Simulation summary

- reaction HCl* + O* → OH* + Cl* on Al/Cu-terminated θ-CuAl2(101): harmonic transition-state theory on r2SCAN+rVV10//rev-vdW-DF2 (remark: the same calculation in rev-vdW-DF2 missed its lab check on barriers) base-10 logarithm of the per-site forward rate constant in s⁻¹ at 200 °C and unit coverages 11.1, base-10 logarithm of the per-site forward rate constant in s⁻¹ at 300 °C and unit coverages 11.2, base-10 logarithm of the per-site forward rate constant in s⁻¹ at 400 °C and unit coverages 11.2, base-10 logarithm of the per-site reverse rate constant in s⁻¹ at 300 °C and unit coverages 2.9
- amorphous In-Ga-Zn oxide (In:Ga:Zn = 4:1:1), 13 O atoms (those within 4 Å of the defect) at an O vacancy holding one H (charge +1; as H on metal; the missing O was bonded to 2 In, 1 Ga and 1 Zn; nearest metals Ga at 1.6 Å, Zn at 2.1 Å, In at 2.4 Å, In at 2.5 Å and Ga at 3.2 Å): r2SCAN (remark: not checked against measurements; a learned potential made the glass; without the cell's charged background, about 0.2 eV higher per unit of positive charge) mean initial-state chemical shift in O 1s binding energy with respect to the same sites in the defect-free host 0.08 eV
- bare (11-20) face of 4H-SiC, surface C atom (bonded to 3 Si, and to C of the adsorbate; level with the adsorbate-free surface's top heavy atom) beside intact adsorbed pyridine, coverage 0.93 per nm²: PBEsol ΔSCF on r2SCAN+rVV10 geometries C 1s binding energy (referenced to the vacuum level of the adsorbate-free surface, calibrated to one measured line) 288.68 eV, C 1s CLS relative to the substrate component 0.58 eV
- an O vacancy with added H near the interface of Al2SiO5 on GaN(0001), 1.1 Å into the amorphous Al2SiO5 from interface 2, the N face, (000-1), of GaN against Al2SiO5: HISS (remark: one site in one model; a lower structure may be missing; the passivant doesn't stay bonded at the defect; includes a wider rearrangement of the stack; its depth differs with its charge; not checked against measurements) passivation reaction energy relative to H2 molecules, with the Fermi level at GaN midgap (negative if exothermic) -1.76 eV
- individual copper atom on otherwise adsorbate-free silicon (100) with rows of buckled dimers forming a p(2×2) structure, unreacted with the surface: PBEsol (remark: the same calculation in r2SCAN+rVV10 missed its lab check; may include a change of the surface itself; an atom lies within the surface; the intact adatom is only metastable) atomic binding energy to the surface, referenced to the atom in vacuum (positive if bound) 3.77 eV
- an O vacancy with added F near the interface of amorphous ZrO2 on amorphous Al2O3, 5.2 Å into the amorphous Al2O3 from interface 1: HSE06 (remark: one site in one model; a nearby site is lower; a lower state of another sort isn't counted; a lower structure may be missing; not checked against measurements) fluorine binding energy (positive when bound, relative to the free atom) for a charge-conserving reaction at q = +2 5.15 eV, energy gain on capture of a free F atom (positive if bound), Fermi level at the a-ZrO2 valence band maximum 6.05 eV, binding energy of F relative to a free F atom (positive if bound), Fermi level at midgap of amorphous ZrO2 6.95 eV
- monoclinic ZrO2 [P21/c, no. 14], O-site Cl (ClO), on the O site with 3 Zr neighbours at a mean 2.09 Å, net spin 1 μB at charge +2 and 0 μB at charge +1: HSE06 (remark: one charge is never the lowest (negative U); the host itself traps this carrier about as well) (+1/+2) thermodynamic transition level above the valence band edge 0.42 eV, (+1/+2) thermodynamic transition level below the conduction band edge 4.87 eV
- intact Ge–O bond near the interface between HfO2 and Ge(001), 0.0 Å into the Ge from interface 1, the upper (001) face of Ge against HfO2, total charge 0, reaction: Ge-O + H2 → Ge-H + H-O: HSE06 (remark: one path at one site in one model; the bonds that change differ from those named; an end point may not be fully relaxed; not checked against measurements) energy of the transition state with respect to the neutral site plus free H2 1.90 eV